{"compound": "a-In–Ga–Zn–O with cation ratio In:Ga:Zn = 3:1:1", "system": "In atom (neighbours O at 2.10, 2.12, 2.22, 2.29 and 2.33 Å; H at 1.90 Å; nearest metal In at 3.25 Å; 1.9 Å from the defect) at interstitial H (charge -1; as H on metal; nearest metals In at 1.9 Å, In at 2.0 Å, Zn at 2.7 Å, Ga at 2.9 Å and In at 3.4 Å)", "method": "r2SCAN ΔSCF", "remark": "not checked against measurements; a learned potential made the glass; usually not the lowest form at this charge; without the cell's charged background, about 0.2 eV higher per unit of positive charge", "core-level In 3d binding-energy shift (relative to its element's mean in the defect-free film) [eV]": -0.30}
{"compound": "elementary step hfac* + N2H4* → H(hfac)* + NH2NH* over Rh(100)", "system": "Hhfac: hexafluoroacetylacetone (enol), hfac: hexafluoroacetylacetonate", "method": "rev-vdW-DF2", "N-H distance in the transition state (breaking bond) [Å]": 1.39, "O-H distance in the transition state (forming bond) [Å]": 1.15, "magnitude of the transition state's imaginary frequency (rigid slab) [cm-1]": 590, "net Bader charge on the adsorbate in the transition state [e]": -0.97, "zero-point correction to the forward barrier [eV]": -0.12}
{"compound": "O at a subsurface interstitial site of Si-terminated PtSi(011)", "system": "axes b < a < c, the most weakly bound atom of an adsorbed layer of 5.1 O atoms/nm² (4 per cell), with the others left on the surface, most stable site 2.37 to 4.73 Å deep", "method": "r2SCAN+rVV10 on rescaled rev-vdW-DF2 geometries", "remark": "the same calculation in rev-vdW-DF2 missed its lab check on pure metals; the layer reconstructs the surface, and other reconstructions may be lower; a host atom moved far off its site", "energy relative to O on the surface [eV]": 3.10}
{"compound": "the aqueous cleavage of the Si-O bond of Si(CH3)F2-OSiH3 (a cluster model of a low-k organosilicate) by OH⁻", "system": "3 further explicit waters, etchant at 1 mol/L, associative path", "method": "ωB97M-V/C-PCM//B3LYP-D4", "remark": "this method missed its lab check", "Gibbs energy barrier at 25 °C (largest rise from the reactants or any minimum reached first) [kJ/mol]": 46.3, "log10 of the Eyring rate per bond in s⁻¹ (25 °C, 1 mol/L of etchant)": 4.7}
{"compound": "adsorbate-free Cu(111)", "system": "Ga atom (in BrGa; bonded to Br, and to 3 Cu of the surface) of reacted GaBr3 (split into BrGa (on Cu) and 2 × Br (on Cu)), coverage 1.14 per nm²", "method": "r2SCAN on r2SCAN+rVV10 geometries", "remark": "other products may be lower", "Bader charge of Ga (ground state) [e]": 0.65, "Bader charge of Ga (with the core hole, counting its charge) [e]": 0.52, "adsorbate's gain of Bader electrons with the core hole (which overstates the charge transfer)": 1.09}
{"compound": "hydroxylated m-HfO2(-111) slab with 2.3 singly coordinated and 2.3 bridge-bonded OH groups per nm² of surface", "system": "surface O atom (bonded to 3 Hf, and to W of the adsorbate; 1.4 Å below the adsorbate-free surface's top heavy atom) beside the adsorbed product of the step O-W(NtBu)2(NMe2)* + H2O → O-W(NtBu)2(OH)* + HNMe2 (earlier: W(NtBu)2(NMe2)2 binds at O-H and loses NMe2 as HNMe2), coverage 0.76 per nm²", "method": "r2SCAN+rVV10", "remark": "the product may have lower forms", "shortest bond length O-Hf [Å]": 2.21, "longest bond length O-Hf [Å]": 2.24, "bond length O-W (to the adsorbate) [Å]": 2.12}
{"compound": "HfO2 with an interfacial layer of SiO2 on Si0.5Ge0.5(001) strained to match silicon", "system": "Hf atom (bonded to 7 O at 1.96 to 2.40 Å; 0.3 Å into the amorphous SiO2 from the SiO2/HfO2 interface nearest the channel's lower face) in a stack", "method": "r2SCAN ΔSCF on HSE06 geometries", "remark": "atoms' shifts narrowly missed their lab check; one small model of the interface; the alloy is an ordered stand-in; a final state kept from drawing electrons into an empty level; the frozen core made Hf's shifts 21% too large in test molecules; includes this model's interface dipole", "core-level Hf 4f binding-energy shift (relative to the mean line inside the amorphous HfO2) [eV]": 0.06}
{"compound": "tetragonal germanium dioxide", "system": "Pt-on-Ge substitution (Pt_Ge), charge +1, spin 1/2, about D2h symmetry, nucleus: Ge with 6 O at 1.85 to 1.92 Å, 3.48 Å from the atom with the most spin, mean of 4 alike", "method": "HSE06", "remark": "the isotropic part lacks core polarization", "principal ⁷³Ge hyperfine value (smallest in size) [MHz]": 1.97, "principal ⁷³Ge hyperfine value (middle in size) [MHz]": 2.08, "principal ⁷³Ge hyperfine value (largest in size) [MHz]": 2.14}
{"compound": "zinc-blende cadmium telluride", "space_group": "F-43m, No. 216", "system": "Co-on-Cd substitution (Co_Cd), in its lowest form at each charge", "method": "DD-r2SCAN", "remark": "not checked against measurements", "isotropic principal value of the elastic dipole (positive if it expands the crystal) (charge 0) [eV]": -4.2}
{"compound": "aqueous-phase scission of the tungsten–oxygen bond in WO2(OH)-OWO2OH (a molecular model for WO3) by the H2PO4⁻ ion", "system": "3 further explicit waters, etchant at 1 mol/L, an alternative to the lowest path found, a path on which the metal first binds the new group", "method": "PBE0-D3(BJ)/SMD//B3LYP-D4", "remark": "this method missed its lab check; the metal has fewer neighbors than in many solids, so may react far more easily than its film; the metal may hold too few waters; ωB97M-V's barriers on metals are below measured ones; forms with a further bridge, which can be much lower, were left out", "Gibbs energy barrier at 25 °C (largest rise from the reactants or any minimum reached first) [kJ/mol]": 40.1}
{"compound": "antipolar orthorhombic (Pbca) ZrO2 with Mg on 3.12% of the cation sites, compensating vacancies on 1.56% of the O sites and uncompensated vacancies on 1.56% of the O sites", "system": "stress-free, one quasi-random Zr31MgO62 cell", "method": "r2SCAN+rVV10", "mean Bader charge of Mg [e]": 1.77, "mean Bader charge of Zr [e]": 2.65, "mean Bader charge of O [e]": -1.35}
{"compound": "cubic gallium phosphide", "system": "Rh-on-Ga substitution (Rh_Ga), net spin 2 μB at charge 0 and 3 μB at charge -1, in a metastable form at charge 0", "method": "r²SCAN", "remark": "such values missed their lab check", "emission width at 0 K (electron capture at charge 0) [eV]": 0.14, "emission width at 0 K (hole capture at charge -1) [eV]": 0.13}
{"compound": "Mo(110) with one threefold-site O atom per two top-layer Mo atoms (2×1 periodicity)", "system": "Si atom (in C8H21N2Si; bonded to H and 2 N, and to O of the surface) of reacted SiH2(NEt2)2 (split into C8H21N2Si (on O) and H (on Mo)), coverage 0.55 per nm²", "method": "PBEsol ΔSCF on r2SCAN+rVV10 geometries", "remark": "its lab check passed, but had no case like this; other products may be lower", "core-level Si 2p3/2 binding energy (from the Fermi level, calibrated to one measured line) [eV]": 101.12}
{"compound": "3C-silicon carbide", "system": "vacancy-P pair (V_C–P_Si), 3C polytype, charge 0, spin 1/2, about Cs symmetry, nucleus: Si with 4 C at 1.87 to 1.89 Å, 3.03 Å from the atom with the most spin", "method": "r2SCAN on HSE06 geometries", "net spin on the atom (in its Voronoi cell) [electrons]": 0.020}
{"compound": "chlorine-terminated silicon (100)-(2×1) with singly capped dimer atoms and 0.8 × 10¹⁴ cm⁻² of fluorine in place of chlorine", "system": "recoil ejection of SiF from the surface, kick along the outward normal to the group SiF as a whole, which has 3 Si-Si bonds to the surface and whose Si lies 1.95 Å below the highest atom, 1.18 nm² cell at 0 K", "method": "HSE06 on r2SCAN geometries", "remark": "the same calculation in r2SCAN missed its lab check on differences between elements' cohesive energies", "frozen-atom removal energy (to take neutral SiF far away with every atom frozen) [eV]": 6.30}
{"compound": "cubic scandium oxide", "system": "La_i diffusion, path: the lowest for long-range travel, charge +3", "method": "r²SCAN", "remark": "not checked against measurements", "migration barrier [eV]": 2.70}
{"compound": "oxygen vacancy (V_O) in the vicinity of the Al2SiO5/GaN(0001) interface", "system": "1.5 Å into the amorphous Al2SiO5 from interface 2, the N face, (000-1), of GaN against Al2SiO5, at a site bonded to 2 Al + 1 Si", "method": "HSE06", "remark": "one site in one model; a metastable level; this method missed its lab check", "transition level above valence band of GaN (+1/0) [eV]": 2.07, "transition level below conduction band of GaN (+1/0) [eV]": 1.14, "transition level above valence band of amorphous Al2SiO5 (+1/0) [eV]": 3.00, "transition level below conduction band of amorphous Al2SiO5 (+1/0) [eV]": 2.72}
{"compound": "amorphous indium-gallium oxide (1:2 In:Ga)", "system": "O atom (bonded to 2 In and 1 Ga; 2.85 Å from the defect) at an O vacancy holding one H (charge -1; as H on metal; the missing O was bonded to 2 In and 1 Ga; nearest metals In at 1.9 Å, In at 1.9 Å, Ga at 1.9 Å, In at 3.3 Å and Ga at 3.5 Å)", "method": "r²SCAN", "remark": "such values missed their lab check; a learned potential made the glass; metals trap two of the electrons, and in HSE06 such forms are almost never as stable as charge +1", "quadrupole coupling C_Q of ¹⁷O [MHz]": 6.01, "field-gradient asymmetry η": 0.58}
{"compound": "bixbyite-type Y2O3(111) with 3.1 HBr per nm² adsorbed on the clean surface", "system": "1.94 nm² cell", "method": "HSE06//r2SCAN+rVV10", "remark": "a rebuilt layer, which a real surface needn't reach", "highest occupied level of the slab's upper half (relative to vacuum) [eV]": -7.24, "lowest unoccupied level of the slab's upper half (relative to vacuum) [eV]": -1.69}
{"compound": "SiH2Cl2 on clean B3 (zinc-blende) ZnS(110)", "system": "coverage 0.82 per nm², intact", "method": "r2SCAN+rVV10", "net Bader charge on the adsorbate [e]": 0.03, "vacuum level shift on adsorption [eV]": -0.71}
{"compound": "HfZrO4", "space_group": "Cmmm", "system": "Ca on Hf's site", "method": "r2SCAN with HSE06 band edges + a polaron self-interaction correction", "remark": "the host's gap may be too narrow", "transition level above valence band (-1/-2) [eV]": 0.85, "transition level below conduction band (-1/-2) [eV]": 4.45}
{"compound": "O vacancy near the o-Hf0.5Zr0.5O2(100)/a-Al2O3 interface", "system": "5.1 Å into the amorphous Al2O3 from interface 1, at a site bonded to 3 Al, Fermi level at the VBM of orthorhombic Hf0.5Zr0.5O2, against O2 molecules", "method": "HISS", "remark": "one site in one model; not checked against measurements", "formation energy (charge +1) [eV]": 1.91, "formation energy (charge 0) [eV]": 7.14}
{"compound": "gaseous Ga(NHtBu)2", "system": "name: bis(tert-butylamido)gallium", "method": "ωB97M-V//ωB97X-D3(BJ)", "remark": "not checked against measurements", "adiabatic ionization energy [eV]": 5.78}
{"compound": "second intermediate in the aqueous cleavage of the Si-Si bond of Si(OH)3-SiH2PH2 (a cluster model of phosphorus-doped silicon) by HF2⁻", "system": "3 further explicit waters, etchant at 1 mol/L, associative path; at this point: with the bond broken and a new group on the center", "method": "ωB97M-V/SMD//B3LYP-D4", "intrinsic atomic orbital charge on the central Si [e]": 1.99, "intrinsic atomic orbital charge on the leaving Si [e]": -0.19, "Si-F Wiberg bond order (new bond)": 0.61}
{"compound": "the reaction HCN* → CN* + H* on Al/Ru-terminated RuAl(110)", "method": "RPBE//rev-vdW-DF2", "remark": "not checked against measurements", "reaction energy (each species adsorbed separately) [eV]": 0.11}
{"compound": "V_In near the a-HfO2/a-In2O3 interface", "system": "3.0 Å into the amorphous In2O3 from interface 1", "method": "HISS", "remark": "one site in one model; a metastable level in HSE06; includes a wider rearrangement of the stack; the same calculation in HSE06 missed its lab check", "transition level above valence band of amorphous In2O3 (0/-1) [eV]": 1.87}
{"compound": "α-cristobalite SiO2(101) with 4.9 single silanols per nm²", "system": "reaction Si-O-H* + Ti(OMe)4 → Si-O-Ti(OMe)3* + MeOH (next cycle's ligand exchange; following O-H* + SiCl4 → O-SiCl3* + HCl and then O-SiCl3* + H2O → O-SiCl2(OH)* + HCl and then O-SiCl2(OH)* + H2O → O-SiCl(OH)2* + HCl and then O-SiCl(OH)2* + H2O → O-Si(OH)3* + HCl; the grafted Si is bonded to one O of the surface), 1.63 nm² cell", "method": "transition-state theory on rev-vdW-DF2//r2SCAN+rVV10", "remark": "r2SCAN+rVV10 missed its lab check on barriers; the products lie above the transition state", "log10 of the rate constant of crossing the barrier in s⁻¹ (from the adsorbed state, 100 °C)": 10.1, "log10 of the rate constant of crossing the barrier in s⁻¹ (from the adsorbed state, 200 °C)": 10.7, "log10 of the rate constant of crossing the barrier in s⁻¹ (from the adsorbed state, 300 °C)": 11.1, "log10 of the rate constant of crossing the barrier in s⁻¹ (from the adsorbed state, 400 °C)": 11.4}
{"compound": "hydroxylated hexagonal La2O3(0001), with 10.0 OH per nm²", "system": "O atom (in CHO2; bonded to C, and to 2 La of the surface; accepting an H bond from O) of the adsorbed product of the step OH* + HCOOH → O2CH* + H2O, coverage 0.83 per nm²", "method": "r2SCAN on r2SCAN+rVV10 geometries", "remark": "one of several forms of this termination; the surface is metastable, as it has a lower form; the product may have lower forms", "Bader charge of O (ground state) [e]": -1.30}
{"compound": "Nb_4 cluster on the clean TaC(100) surface", "system": "lowest form found, unreacted with the surface", "method": "GGA-PBEsol", "remark": "the same calculation in r2SCAN+rVV10 missed its lab check", "binding energy per atom against isolated adatoms (positive if bound) [eV]": 1.69, "energy to detach one atom as an isolated adatom [eV]": 3.13, "energy per atom relative to the bulk metal [eV]": 0.93, "energy to split into adsorbed clusters of 2 and 2 atoms [eV]": 2.26}
{"compound": "the reactant complex of the gas-phase ligand exchange WHCl4 + BH3 → WH2Cl3 + BH2Cl", "system": "doublet", "method": "ωB97X-D3(BJ) (ωB97X-V for some structures)", "entropy at 298 K and 1 bar relative to the separated reactants [J/(mol K)]": -163.0}
{"compound": "theta-alumina", "system": "N-on-O substitution (N_O), on the O site with 3 Al neighbours at a mean 1.79 Å, net spin 1 μB at charge 0 and 0 μB at charge -1, in a metastable form at charge -1", "method": "r2SCAN + one-dimensional multiphonon theory with HSE06 coupling", "remark": "depends on where the coupling is taken; such values missed their lab check badly, and real capture can be far faster", "direct multiphonon capture cross-section at 300 K (electron capture at charge 0) [cm²]": 5.5e-21}
{"compound": "(0001)-oriented wurtzite Al0.67Sc0.33N sandwiched between bottom Pt(111) and top W(110) in short circuit", "system": "8 cation planes thick, ordered alloy with zigzag chains of the rarer cation, fcc Pt and bcc W strained to fit the film, abrupt single-domain model", "method": "LDA on r2SCAN+rVV10 geometries", "remark": "not checked against measurements; an electrode reconstructed; such voltages were far off in lab checks, mostly with the wrong sign", "built-in voltage (top electron barrier minus bottom, at zero displacement field) [V]": -0.70}